Simulation summary

At the DFT-r2SCAN level, dissolved Fe in HfN (Fm-3m) (rich limits set by the pure elements or spontaneous vacancies, ignoring other compounds) (remark: this method missed its lab check) shows an equilibrium activation energy of diffusion by Hf vacancies, from its most stable site (Hf-rich) of 4.09 eV, an equilibrium activation energy of diffusion by N vacancies, from its most stable site (Hf-rich) of 3.41 eV, an equilibrium activation energy of diffusion by Hf vacancies, from its most stable site (N-rich) of 3.20 eV and an equilibrium activation energy of diffusion by N vacancies, from its most stable site (N-rich) of 6.06 eV.